First-principles data

PET-OMat-S+D3(BJ) (machine-learned potential) predicts that CaB6 (No. 221) (+0.8% equibiaxial strain in (110)) has an energy relative to the unstrained cell of 1.155 meV/atom and a mean in-plane stress, positive in tension of 2.243 GPa.

PET-OMAD-S (machine-learned potential) predicts that BaYCu2O5 (P4/mmm) (-2.25% biaxial strain in the (001) plane, other dimensions held) has an energy relative to the unstrained cell of 17.01 meV/atom and a mean in-plane stress, positive in tension of -10.52 GPa.